Simulation summary

[r2SCAN+rVV10] trisilylamine adsorbed on α-quartz SiO2(0001) with 9.7 geminal silanols per nm², undissociated, 0.70 molecules/nm² (remark: this method missed its lab check): adsorption energy E_ads (negative = exothermic) = -0.49 eV
[r2SCAN+rVV10] SiH4 adsorbed on Si(100)-(2×1) with one OH and one H per dimer, all OH on the same side of the row, undissociated, 0.85 molecules/nm² (remark: not checked against measurements): adsorption energy E_ads (negative = exothermic) = -0.26 eV